Ti₂ZrBa₃O₉ (Pmm2, no. 25), at p = 6 GPa; PBEsol; electron effective mass: 0.71 m₀